Relaxed structures from a DFT study of these cases:
- an O vacancy with added H near the interface of amorphous ZrO2 on amorphous SiO2
- an O vacancy near the interface of amorphous ZrO2 on amorphous SiO2

They can include metastable forms and reference structures, such as a clean host or a free molecule. Learned potentials proposed many of the starting structures, and made any amorphous part.

A periodic cell (HO149Si35Zr40, charge -1), relaxed in r2SCAN:
225
Lattice="11 0 0 0 11 0 0 0 24.5741" pbc="T T T"
O 7.046 3.66 0.102
Zr 8.08 7.355 0.127
Si 8.035 2.346 0.182
Zr 3.274 10.723 0.261
O 0.754 8.62 0.468
O 1.231 3.25 0.551
O 7.082 1.201 0.891
Zr 4.353 7.565 0.952
O 9.354 2.777 1.056
Zr 10.651 4.655 1.148
O 1.559 0.249 1.291
O 8.765 5.722 1.288
O 6.277 8.002 1.297
Zr 10.781 10.246 1.27
O 9.053 8.667 1.475
Zr 7.31 10.067 1.546
O 3.964 0.831 1.882
O 3.381 9.223 1.942
O 9.113 0.145 2.04
Zr 2.256 2.127 2.105
O 0.611 5.945 2.341
O 4.181 3.292 2.443
O 3.436 6.679 2.521
Zr 5.69 1.919 2.689
O 7.43 2.93 2.925
O 5.862 10.8 2.946
O 0.303 1.682 3.035
Zr 7.83 4.932 2.966
O 0.255 9.14 3.015
Zr 9.34 1.919 3.156
O 9.821 4.167 3.213
Zr 1.706 7.674 3.325
O 1.793 3.675 3.435
O 5.881 5.408 3.443
O 7.639 9.245 3.417
Zr 9.422 8.331 3.624
Zr 3.726 10.452 3.574
Zr 3.848 4.944 3.655
O 2.632 1.078 3.992
O 8.265 6.637 4.014
Zr 0.341 5.089 4.408
O 8.302 0.635 4.474
O 10.971 7.164 4.597
O 2.774 8.812 4.584
O 5.485 1.722 4.673
O 2.219 6.03 4.684
Zr 6.733 10.231 4.939
Zr 1.195 2.097 5.071
O 10.031 2.429 5.252
O 7.537 4.399 5.279
O 4.733 10.258 5.276
O 3.9 3.903 5.395
Zr 6.595 6.311 5.398
O 6.207 8.283 5.431
O 0.351 0.239 5.644
O 9.311 9.038 5.564
O 4.578 6.316 5.695
O 1.258 3.961 5.896
O 10.088 5.336 6.076
Zr 9.316 0.409 6.23
Zr 4.255 8.405 6.294
Zr 4.536 2.219 6.393
Zr 8.904 3.686 6.498
O 2.494 1.67 6.691
Zr 2.797 5.251 6.717
Zr 9.898 7.305 6.67
O 7.406 10.656 6.842
O 7.86 6.673 6.985
O 3.05 9.827 7.242
Zr 1.123 10.182 7.153
O 8.444 1.872 7.293
O 0.693 8.209 7.273
O 4.949 0.611 7.63
O 6.019 2.89 7.704
O 3.211 7.067 7.662
O 10.143 10.517 7.91
O 3.47 3.754 8.035
O 1.223 5.535 8.076
O 5.222 8.702 8.056
O 0.1 2.872 8.243
Zr 6.848 0.954 8.38
O 8.883 4.327 8.428
Zr 1.927 2.302 8.658
O 5.621 5.763 8.656
O 9.809 6.92 8.72
O 1.538 0.245 8.852
Zr 7.843 5.973 8.985
Zr 1.605 7.385 9.092
Zr 3.873 10.552 9.059
Zr 10.781 4.619 9.331
Zr 5.191 3.881 9.388
Zr 4.743 7.452 9.506
O 3.579 1.575 9.709
O 3.077 8.768 9.678
O 6.01 10.492 9.739
O 8.439 0.991 9.836
Zr 10.291 10.606 9.92
O 0.366 8.847 9.992
O 3.206 6.267 10.235
O 6.03 2.156 10.303
O 7.031 4.47 10.275
O 6.943 7.479 10.261
O 1.445 3.557 10.478
O 0.691 6.09 10.569
O 8.931 9.272 10.747
Zr 8.007 2.774 10.842
O 9.867 3.557 10.982
Zr 10.056 7.426 10.979
H 7.051 6.969 11.093
O 0.037 0.875 11.185
O 4.053 3.884 11.182
Zr 7 9.584 11.2
O 5.026 8.458 11.425
O 3.867 10.762 11.508
Zr 4.231 1.84 11.664
Zr 2.438 5.149 11.681
Zr 0.293 2.605 12.048
O 7.319 0.032 12.441
Si 4.121 9.424 12.372
O 2.401 2.025 12.596
O 0.228 7.474 12.643
O 7.927 2.511 12.781
O 7.181 8.271 13.101
O 2.846 8.759 13.112
O 5.458 1.732 13.213
O 0.907 4.373 13.233
O 3.358 5.958 13.286
Si 8.403 7.084 13.255
Si 7.008 1.314 13.376
O 5.153 9.779 13.615
O 0.293 1.86 13.944
Si 1.844 1.486 14.055
O 7.654 5.884 14.142
Si 10.957 7.542 14.221
O 2.075 10.928 14.202
Si 6.132 8.685 14.307
O 9.368 7.794 14.419
Si 2.228 9.373 14.49
O 9.593 4.225 14.6
Si 4.257 6.086 14.607
O 5.314 7.338 14.607
Si 0.185 4.613 14.704
O 4.98 4.64 14.817
O 7.415 0.968 14.892
O 0.819 8.737 14.885
O 0.384 6.187 14.997
O 2.746 2.238 15.141
Si 8.287 4.918 15.276
O 7.011 9.397 15.474
O 3.24 9.217 15.745
O 7.17 3.891 15.895
O 3.486 6.343 16.033
Si 7.658 10.823 15.979
O 0.674 3.874 16.07
Si 5.564 3.92 16.15
O 4.962 2.436 16.442
O 9.223 10.85 16.433
Si 3.413 1.996 16.586
O 8.817 5.777 16.552
O 0.33 1.385 17.044
O 3.174 0.485 17.065
Si 3.359 9.902 17.196
O 6.876 0.225 17.33
Si 0.912 2.904 17.334
O 5.016 4.758 17.448
Si 4.265 6.204 17.45
Si 10.026 0.6 17.633
O 2.513 2.877 17.61
O 5.512 7.219 17.66
O 4.811 9.711 17.808
Si 8.922 5.753 18.149
O 2.382 9.141 18.235
O 9.164 1.734 18.433
Si 6.152 10.302 18.412
O 10.279 6.478 18.641
O 3.209 6.572 18.622
O 0.2 3.38 18.716
O 8.754 4.26 18.724
O 7.021 9.004 18.831
O 10.377 10.508 18.78
O 7.747 6.539 18.862
Si 6.488 7.479 18.921
Si 9.686 3.061 19.213
Si 2.611 7.935 19.299
O 5.898 0.186 19.728
O 1.205 7.597 19.936
Si 10.67 7.185 20.037
O 5.8 7.123 20.337
Si 9.863 10.151 20.279
O 9.836 8.539 20.389
O 3.584 8.437 20.514
O 8.39 10.736 20.61
O 9.595 2.909 20.835
Si 6.976 0.465 20.89
O 7.157 2.057 20.997
O 10.472 6.121 21.253
O 10.886 10.851 21.332
Si 4.656 7.569 21.377
Si 8.303 2.851 21.815
O 3.881 6.278 21.968
O 7.744 4.314 22.211
O 6.321 10.938 22.26
O 5.396 8.47 22.523
O 1.055 7.483 22.726
Si 0.405 0.287 22.794
O 0.972 1.825 22.789
Si 10.694 6.544 22.807
O 5.173 4.209 22.919
O 2.579 4.067 22.964
Si 3.838 5.116 23.116
O 1.7 10.237 23.123
O 8.542 2.055 23.223
O 9.446 7.417 23.305
Si 6.128 9.716 23.268
Si 6.663 4.613 23.394
Si 1.963 2.755 23.706
Si 1.599 8.629 23.692
O 6.733 6.147 23.821
O 10.863 5.324 23.858
O 7.52 9.341 24.011
O 10.39 10.978 23.984
O 3.175 8.578 24.068
O 3.097 1.743 24.276
O 3.875 5.872 24.537
O 5.248 10.215 24.546

A periodic cell (HO149Si35Zr40, charge -1), relaxed in r2SCAN:
225
Lattice="11 0 0 0 11 0 0 0 24.5741" pbc="T T T"
O 7.052 3.653 0.115
Zr 8.076 7.351 0.145
Si 8.043 2.343 0.203
Zr 3.277 10.721 0.274
O 0.766 8.616 0.495
O 1.233 3.256 0.566
O 7.085 1.198 0.906
Zr 4.351 7.558 0.959
O 9.355 2.777 1.084
Zr 10.641 4.648 1.17
O 1.559 0.245 1.316
O 8.755 5.726 1.327
O 6.273 8 1.303
Zr 10.781 10.242 1.296
O 9.051 8.663 1.49
Zr 7.311 10.064 1.558
O 3.958 0.832 1.901
O 3.39 9.222 1.945
O 9.11 0.139 2.056
Zr 2.248 2.126 2.124
O 0.598 5.941 2.365
O 4.177 3.292 2.463
O 3.426 6.67 2.525
Zr 5.685 1.912 2.701
O 7.423 2.93 2.947
Zr 7.827 4.929 3.01
O 0.242 9.12 3.038
O 5.856 10.786 2.95
O 0.29 1.666 3.058
Zr 9.33 1.915 3.185
O 9.816 4.161 3.238
Zr 1.688 7.649 3.333
O 1.772 3.666 3.449
O 7.629 9.223 3.429
O 5.882 5.406 3.479
Zr 9.408 8.305 3.641
Zr 3.71 10.448 3.578
Zr 3.851 4.946 3.672
O 2.619 1.074 4.013
O 8.26 6.619 4.084
Zr 0.332 5.067 4.437
O 8.288 0.614 4.48
O 10.952 7.137 4.628
O 2.752 8.804 4.586
O 5.472 1.7 4.676
O 2.208 6.019 4.694
Zr 6.712 10.204 4.945
Zr 1.177 2.08 5.093
O 10.014 2.431 5.278
O 7.539 4.384 5.321
O 4.712 10.24 5.278
O 3.895 3.879 5.399
Zr 6.582 6.284 5.46
O 6.187 8.255 5.451
O 9.302 8.998 5.579
O 0.326 0.224 5.665
O 4.556 6.292 5.689
O 1.266 3.95 5.909
O 10.103 5.31 6.141
Zr 9.29 0.39 6.235
Zr 4.21 8.391 6.279
Zr 4.519 2.19 6.399
Zr 8.888 3.682 6.574
O 2.47 1.647 6.716
Zr 2.809 5.218 6.722
Zr 9.897 7.281 6.693
O 7.387 10.638 6.834
O 7.871 6.637 7.044
Zr 1.075 10.153 7.172
O 8.439 1.848 7.307
O 0.669 8.164 7.304
O 3 9.822 7.264
O 4.949 0.587 7.617
O 3.194 7.054 7.636
O 6.013 2.873 7.683
O 10.068 10.428 7.903
O 3.465 3.713 8.041
O 5.157 8.739 8.03
O 1.258 5.506 8.112
O 0.094 2.926 8.203
Zr 6.836 0.932 8.385
O 8.833 4.284 8.528
O 5.635 5.734 8.556
Zr 1.911 2.259 8.685
O 9.828 6.773 8.774
O 1.362 0.255 8.86
Zr 7.75 6.04 9.08
Zr 1.652 7.357 9.105
Zr 3.944 10.476 9.057
Zr 10.781 4.611 9.282
Zr 5.188 3.868 9.366
Zr 4.819 7.434 9.495
O 3.552 1.487 9.69
O 3.107 8.722 9.698
O 6.015 10.466 9.733
O 8.471 0.996 9.805
Zr 10.293 10.607 9.908
O 6.909 7.617 9.981
O 0.386 8.812 9.991
O 6.046 2.142 10.242
O 3.268 6.209 10.21
O 6.967 4.495 10.305
O 1.437 3.524 10.452
O 0.715 6.073 10.612
H 8.913 5.943 10.749
Zr 8.043 2.795 10.755
O 9.002 9.236 10.789
O 9.881 3.636 10.983
Zr 10.14 7.452 11.071
Zr 7.015 9.412 11.14
O 10.996 0.898 11.187
O 4.054 3.814 11.154
O 5.035 8.401 11.452
O 3.872 10.711 11.515
Zr 4.247 1.778 11.642
Zr 2.483 5.104 11.66
Zr 0.278 2.61 12.056
Si 4.145 9.385 12.394
O 7.29 10.926 12.362
O 2.411 2.005 12.576
O 8.006 2.401 12.67
O 0.289 7.603 12.699
O 5.517 1.709 13.147
O 7.216 8.258 13.118
O 0.94 4.367 13.223
O 2.875 8.731 13.157
Si 7.058 1.225 13.278
O 3.388 5.932 13.256
Si 8.467 7.133 13.314
O 5.163 9.759 13.638
O 0.314 1.855 13.943
Si 1.865 1.475 14.042
O 7.72 5.905 14.161
O 2.094 10.917 14.205
Si 10.993 7.585 14.282
Si 6.153 8.669 14.312
O 9.409 7.851 14.497
Si 2.278 9.371 14.53
O 9.618 4.198 14.557
Si 4.277 6.071 14.583
O 5.34 7.314 14.597
Si 0.205 4.607 14.685
O 7.467 0.911 14.807
O 5 4.626 14.797
O 0.395 6.182 14.974
O 0.886 8.731 14.986
O 2.767 2.233 15.127
Si 8.329 4.894 15.268
O 7.024 9.371 15.491
O 3.307 9.241 15.774
O 7.192 3.882 15.876
O 3.49 6.333 16
Si 7.663 10.816 15.953
O 0.682 3.877 16.058
Si 5.585 3.925 16.138
O 4.965 2.453 16.451
O 9.214 10.853 16.459
Si 3.416 2.009 16.584
O 8.902 5.701 16.556
O 3.167 0.503 17.079
O 0.321 1.398 17.05
Si 3.364 9.924 17.231
O 6.837 0.255 17.269
Si 0.908 2.915 17.33
O 5.056 4.794 17.425
Si 4.272 6.225 17.42
Si 10.023 0.609 17.648
O 2.51 2.894 17.601
O 5.488 7.276 17.629
O 4.791 9.752 17.902
Si 8.931 5.74 18.155
O 2.368 9.142 18.238
Si 6.17 10.346 18.401
O 9.162 1.744 18.453
O 3.212 6.575 18.596
O 0.19 3.402 18.706
O 10.275 6.473 18.665
O 8.738 4.274 18.791
O 7.729 6.562 18.77
O 7.047 9.041 18.789
O 10.392 10.524 18.797
Si 6.489 7.522 18.875
Si 9.689 3.069 19.234
Si 2.615 7.928 19.293
O 5.957 0.237 19.716
O 1.218 7.573 19.944
Si 10.68 7.18 20.055
O 5.824 7.166 20.305
Si 9.887 10.154 20.295
O 9.858 8.542 20.401
O 3.586 8.426 20.511
O 8.418 10.738 20.636
Si 7.009 0.478 20.904
O 9.628 2.906 20.858
O 7.189 2.068 21.03
O 10.473 6.122 21.274
Si 4.676 7.57 21.361
O 10.91 10.848 21.351
Si 8.338 2.857 21.843
O 3.92 6.265 21.952
O 7.776 4.319 22.238
O 6.33 10.932 22.255
O 5.404 8.468 22.519
O 1.054 7.482 22.748
Si 0.414 0.285 22.818
O 0.976 1.825 22.812
Si 10.691 6.546 22.829
O 5.19 4.199 22.924
O 2.592 4.064 22.971
Si 3.857 5.112 23.11
O 8.571 2.057 23.25
O 1.708 10.236 23.15
O 9.444 7.422 23.323
Si 6.131 9.715 23.268
Si 6.676 4.607 23.408
Si 1.969 2.76 23.723
Si 1.603 8.625 23.714
O 6.737 6.141 23.835
O 10.852 5.326 23.883
O 7.517 9.339 24.023
O 10.398 10.969 24.005
O 3.182 8.571 24.078
O 3.097 1.745 24.298
O 3.885 5.873 24.529
O 5.246 10.224 24.538

A periodic cell (O149Si35Zr40, charge -1, net moment 1 μB), relaxed in HSE06:
224
Lattice="11 0 0 0 11 0 0 0 24.5741" pbc="T T T"
O 7.04 3.639 0.113
Si 8.042 2.344 0.206
Zr 8.041 7.362 0.164
Zr 3.263 10.721 0.313
O 0.751 8.622 0.502
O 1.191 3.275 0.598
O 7.101 1.194 0.919
Zr 4.328 7.561 0.982
O 9.341 2.793 1.097
Zr 10.608 4.675 1.178
O 6.236 8.025 1.3
Zr 10.779 10.228 1.302
O 1.538 0.236 1.367
O 8.727 5.74 1.358
O 9.023 8.674 1.503
Zr 7.334 10.085 1.583
O 3.951 0.838 1.932
O 3.426 9.253 1.946
O 9.131 0.151 2.069
Zr 2.237 2.128 2.139
O 0.589 5.926 2.384
O 4.176 3.296 2.48
O 3.4 6.679 2.542
Zr 5.676 1.92 2.72
O 7.414 2.93 2.962
Zr 7.812 4.925 3.037
O 0.222 9.087 3.039
O 5.873 10.81 2.961
O 0.284 1.706 3.095
Zr 9.33 1.927 3.19
O 9.803 4.169 3.247
Zr 1.668 7.636 3.372
O 1.795 3.672 3.464
O 5.87 5.415 3.493
O 7.644 9.251 3.45
Zr 3.705 10.463 3.587
Zr 3.839 4.944 3.67
Zr 9.397 8.298 3.659
O 2.596 1.071 4.019
O 8.233 6.634 4.075
Zr 0.337 5.055 4.433
O 8.307 0.623 4.492
O 10.946 7.119 4.629
O 2.755 8.81 4.57
O 5.438 1.718 4.682
O 2.204 6.019 4.707
Zr 6.716 10.222 4.954
Zr 1.174 2.086 5.103
O 10.007 2.451 5.296
O 7.536 4.417 5.311
O 4.719 10.232 5.262
O 3.912 3.924 5.411
Zr 6.576 6.319 5.451
O 6.196 8.28 5.476
O 9.313 8.946 5.596
O 0.324 0.253 5.712
O 4.56 6.335 5.701
O 1.274 3.956 5.903
O 10.109 5.312 6.132
Zr 9.285 0.45 6.253
Zr 4.206 8.414 6.278
Zr 4.517 2.232 6.411
Zr 8.876 3.722 6.564
O 2.491 1.693 6.717
Zr 2.809 5.238 6.719
Zr 9.895 7.268 6.699
O 7.399 10.684 6.822
O 7.877 6.618 7.04
Zr 1.045 10.152 7.201
O 8.422 1.897 7.301
O 0.642 8.164 7.319
O 2.977 9.841 7.251
O 4.956 0.614 7.598
O 3.195 7.069 7.636
O 6.004 2.898 7.688
O 10.048 10.461 7.906
O 3.477 3.74 8.046
O 5.135 8.77 8.024
O 1.256 5.539 8.09
O 0.128 2.937 8.216
Zr 6.829 0.969 8.382
O 8.862 4.313 8.51
O 5.628 5.751 8.586
Zr 1.931 2.269 8.677
O 1.336 0.287 8.845
O 9.794 6.767 8.83
Zr 3.967 10.48 9.027
Zr 7.748 6.053 9.078
Zr 1.67 7.375 9.1
Zr 10.811 4.617 9.268
Zr 5.203 3.894 9.368
Zr 4.814 7.457 9.485
O 3.554 1.476 9.683
O 3.114 8.748 9.677
O 6.025 10.493 9.707
O 8.465 1.034 9.783
O 6.892 7.646 9.938
Zr 10.291 10.641 9.9
O 0.396 8.848 9.952
O 6.058 2.177 10.228
O 3.271 6.248 10.22
O 7.006 4.517 10.296
O 1.443 3.55 10.45
O 0.733 6.093 10.574
Zr 8.063 2.813 10.744
O 9.007 9.263 10.757
O 9.88 3.696 10.98
Zr 10.155 7.486 11.004
O 4.051 3.829 11.126
Zr 7.019 9.414 11.102
O 10.96 0.953 11.163
O 5.037 8.433 11.422
O 3.894 10.735 11.521
Zr 4.25 1.79 11.624
Zr 2.49 5.13 11.646
Zr 0.284 2.649 12.038
O 7.287 10.904 12.338
Si 4.156 9.403 12.387
O 2.42 2.024 12.561
O 8.021 2.377 12.635
O 0.285 7.554 12.647
O 7.209 8.221 13.049
O 5.534 1.705 13.104
O 2.878 8.751 13.137
Si 7.068 1.208 13.245
O 0.936 4.383 13.214
O 3.404 5.927 13.242
Si 8.446 7.067 13.212
O 5.177 9.739 13.634
O 0.317 1.885 13.908
Si 1.86 1.487 14.018
O 7.712 5.863 14.102
Si 10.977 7.567 14.222
O 2.059 10.925 14.16
Si 6.184 8.645 14.27
O 9.387 7.794 14.394
Si 2.242 9.384 14.495
O 9.623 4.214 14.588
Si 4.292 6.067 14.569
O 5.365 7.299 14.58
Si 0.21 4.619 14.683
O 7.485 0.892 14.772
O 4.995 4.617 14.79
O 0.839 8.744 14.908
O 0.399 6.194 14.962
O 2.761 2.208 15.124
Si 8.316 4.911 15.26
O 7.077 9.346 15.43
O 3.236 9.257 15.763
O 7.185 3.894 15.87
Si 7.687 10.793 15.913
O 3.513 6.343 15.986
O 0.7 3.894 16.051
Si 5.58 3.918 16.129
O 4.957 2.447 16.439
O 9.228 10.851 16.446
O 8.842 5.756 16.547
Si 3.41 2.001 16.581
O 0.315 1.417 17.025
O 3.163 0.503 17.096
O 6.843 0.209 17.221
Si 3.346 9.921 17.222
Si 0.908 2.925 17.319
O 5.043 4.779 17.414
Si 4.276 6.215 17.411
Si 10.03 0.621 17.63
O 2.508 2.893 17.592
O 5.499 7.247 17.646
O 4.791 9.734 17.848
Si 8.915 5.756 18.146
O 2.374 9.137 18.249
O 9.162 1.748 18.431
Si 6.165 10.326 18.363
O 3.212 6.57 18.577
O 0.189 3.399 18.697
O 8.742 4.271 18.737
O 10.259 6.478 18.667
O 7.728 6.553 18.819
O 7.024 9.025 18.794
O 10.428 10.556 18.789
Si 6.482 7.505 18.897
Si 9.681 3.073 19.212
Si 2.615 7.912 19.289
O 5.973 0.246 19.66
O 1.224 7.533 19.933
Si 10.678 7.185 20.053
O 5.814 7.156 20.325
Si 9.915 10.178 20.281
O 9.893 8.569 20.382
O 3.578 8.403 20.514
O 8.44 10.753 20.589
O 9.597 2.92 20.835
Si 7.018 0.461 20.86
O 7.178 2.046 21.037
O 10.445 6.155 21.291
Si 4.663 7.556 21.376
O 10.916 10.864 21.364
Si 8.321 2.85 21.837
O 3.904 6.254 21.967
O 7.747 4.304 22.231
O 6.349 10.87 22.189
O 5.383 8.447 22.541
Si 0.419 0.292 22.833
O 0.98 1.831 22.838
Si 10.657 6.58 22.845
O 1.018 7.516 22.755
O 5.177 4.2 22.942
O 2.584 4.066 23.018
Si 3.848 5.113 23.134
O 1.714 10.248 23.173
O 8.573 2.069 23.252
O 9.406 7.44 23.348
Si 6.108 9.716 23.256
Si 6.667 4.597 23.413
Si 1.592 8.637 23.727
Si 1.942 2.774 23.77
O 10.825 5.367 23.906
O 6.75 6.124 23.851
O 10.409 10.966 24.02
O 3.16 8.57 24.114
O 7.472 9.349 24.057
O 3.048 1.768 24.395
O 3.892 5.885 24.544
O 5.191 10.297 24.46

A periodic cell (O149Si35Zr40, charge -2), relaxed in HSE06:
224
Lattice="11 0 0 0 11 0 0 0 24.5741" pbc="T T T"
O 7.043 3.649 0.091
Si 8.038 2.349 0.196
Zr 8.049 7.365 0.175
Zr 3.273 10.741 0.302
O 0.745 8.648 0.499
O 1.207 3.267 0.588
O 7.096 1.2 0.897
Zr 4.325 7.575 0.984
O 9.342 2.793 1.08
Zr 10.613 4.668 1.176
O 1.549 0.257 1.331
O 8.735 5.741 1.35
O 6.239 8.024 1.29
Zr 10.781 10.261 1.312
O 9.024 8.688 1.498
Zr 7.325 10.1 1.576
O 3.95 0.862 1.921
O 3.439 9.274 1.932
O 9.114 0.159 2.059
Zr 2.231 2.136 2.151
O 0.606 5.915 2.357
O 4.156 3.318 2.505
O 3.403 6.698 2.54
Zr 5.662 1.945 2.741
O 7.411 2.939 2.943
Zr 7.821 4.935 3.045
O 0.226 9.122 3.03
O 5.869 10.834 2.96
O 0.269 1.67 3.064
Zr 9.326 1.931 3.19
O 9.807 4.168 3.232
Zr 1.658 7.649 3.367
O 7.63 9.266 3.435
O 1.743 3.646 3.476
O 5.878 5.423 3.473
Zr 3.71 10.472 3.584
Zr 3.869 4.984 3.704
Zr 9.397 8.331 3.662
O 2.586 1.069 4.008
O 8.234 6.66 4.055
Zr 0.339 5.065 4.425
O 8.303 0.637 4.489
O 2.758 8.821 4.548
O 10.953 7.138 4.577
O 5.427 1.744 4.691
O 2.203 6.027 4.701
Zr 6.716 10.232 4.955
Zr 1.171 2.095 5.103
O 10.016 2.455 5.278
O 7.556 4.431 5.286
O 4.719 10.243 5.256
O 3.882 3.919 5.411
Zr 6.602 6.34 5.459
O 6.191 8.293 5.453
O 9.308 8.995 5.579
O 0.32 0.258 5.695
O 4.575 6.324 5.67
O 1.251 3.964 5.91
O 10.101 5.343 6.088
Zr 9.286 0.447 6.257
Zr 4.207 8.411 6.274
Zr 4.504 2.249 6.438
Zr 8.897 3.73 6.554
O 2.476 1.698 6.71
Zr 2.781 5.236 6.739
Zr 9.883 7.286 6.71
O 7.396 10.691 6.824
O 7.865 6.648 7.027
O 2.99 9.848 7.231
Zr 1.056 10.161 7.184
O 8.42 1.906 7.292
O 0.677 8.182 7.271
O 4.953 0.623 7.598
O 3.19 7.068 7.613
O 6.003 2.903 7.703
O 10.06 10.47 7.901
O 3.475 3.734 8.041
O 5.145 8.757 8.002
O 1.247 5.53 8.101
O 0.102 2.923 8.259
Zr 6.831 0.976 8.391
O 8.886 4.368 8.451
O 5.623 5.755 8.625
Zr 1.897 2.29 8.676
O 9.827 6.902 8.739
O 1.365 0.281 8.835
Zr 3.943 10.495 9.019
Zr 7.824 6.068 9.111
Zr 1.658 7.384 9.086
Zr 10.766 4.659 9.35
Zr 5.215 3.91 9.383
Zr 4.835 7.464 9.486
O 3.532 1.473 9.69
O 3.126 8.752 9.662
O 6.013 10.487 9.699
O 8.442 1.03 9.796
O 6.907 7.661 9.949
O 0.422 8.862 9.946
Zr 10.326 10.61 9.904
O 3.282 6.259 10.222
O 6.032 2.159 10.251
O 7.024 4.475 10.282
O 1.455 3.558 10.482
O 0.756 6.106 10.566
Zr 8.037 2.785 10.797
O 9.009 9.269 10.752
O 9.89 3.556 10.986
Zr 10.122 7.449 10.981
O 4.054 3.837 11.136
Zr 7.028 9.425 11.09
O 0.008 0.885 11.195
O 5.045 8.433 11.434
O 3.898 10.733 11.533
Zr 4.25 1.79 11.614
Zr 2.484 5.143 11.631
Zr 0.318 2.602 12.041
Si 4.163 9.401 12.393
O 7.259 10.909 12.354
O 2.433 2.002 12.582
O 0.282 7.496 12.641
O 7.965 2.386 12.697
O 5.489 1.687 13.142
O 7.21 8.223 13.055
O 2.879 8.745 13.133
O 0.923 4.36 13.225
Si 8.451 7.064 13.193
Si 7.023 1.199 13.277
O 3.397 5.92 13.254
O 5.166 9.725 13.66
O 0.329 1.859 13.931
Si 1.873 1.471 14.035
O 7.714 5.856 14.094
Si 10.976 7.539 14.207
O 2.08 10.913 14.201
Si 6.185 8.629 14.273
O 9.388 7.775 14.393
Si 2.241 9.363 14.495
O 9.62 4.202 14.628
Si 4.29 6.056 14.572
O 5.37 7.281 14.589
Si 0.209 4.604 14.689
O 7.449 0.874 14.801
O 4.989 4.604 14.803
O 0.836 8.723 14.894
O 0.396 6.178 14.98
O 2.769 2.204 15.141
Si 8.31 4.92 15.264
O 7.072 9.322 15.448
O 3.228 9.221 15.772
O 7.184 3.902 15.887
Si 7.679 10.769 15.926
O 3.517 6.334 15.995
O 0.711 3.88 16.061
Si 5.58 3.91 16.139
O 9.226 10.839 16.445
O 4.969 2.435 16.456
Si 3.423 1.987 16.59
O 8.815 5.784 16.552
O 0.322 1.398 17.029
O 3.186 0.485 17.098
O 6.851 0.18 17.248
Si 3.348 9.901 17.219
Si 0.918 2.906 17.321
O 5.033 4.762 17.428
Si 4.28 6.204 17.417
Si 10.03 0.609 17.625
O 2.516 2.867 17.609
O 5.519 7.218 17.654
O 4.792 9.699 17.85
Si 8.916 5.758 18.146
O 2.368 9.139 18.256
O 9.163 1.74 18.424
Si 6.158 10.297 18.378
O 3.219 6.574 18.582
O 0.199 3.378 18.702
O 8.758 4.263 18.715
O 10.262 6.48 18.667
O 7.019 9.002 18.822
O 10.421 10.547 18.788
O 7.738 6.535 18.862
Si 6.484 7.48 18.916
Si 9.687 3.064 19.203
Si 2.616 7.913 19.293
O 5.955 0.222 19.672
O 1.227 7.529 19.937
Si 10.679 7.184 20.056
O 5.8 7.132 20.335
Si 9.91 10.177 20.282
O 9.895 8.568 20.386
O 3.58 8.412 20.512
O 8.43 10.747 20.584
O 9.592 2.917 20.825
Si 7.01 0.457 20.86
O 7.173 2.044 21.016
O 10.449 6.155 21.292
Si 4.656 7.561 21.382
O 10.906 10.874 21.36
Si 8.312 2.85 21.824
O 3.885 6.268 21.971
O 7.738 4.307 22.206
O 6.349 10.882 22.198
O 5.384 8.458 22.532
Si 0.416 0.301 22.83
O 0.978 1.84 22.824
Si 10.66 6.58 22.849
O 1.017 7.522 22.76
O 5.176 4.218 22.928
O 2.583 4.075 23.009
Si 3.844 5.123 23.135
O 8.565 2.072 23.236
O 1.71 10.255 23.157
O 9.408 7.44 23.348
Si 6.116 9.717 23.259
Si 6.669 4.611 23.398
Si 1.587 8.652 23.728
Si 1.953 2.773 23.757
O 6.761 6.137 23.831
O 10.83 5.361 23.898
O 7.483 9.348 24.046
O 10.406 10.982 24.016
O 3.157 8.581 24.106
O 3.076 1.764 24.337
O 3.894 5.893 24.543
O 5.207 10.29 24.47
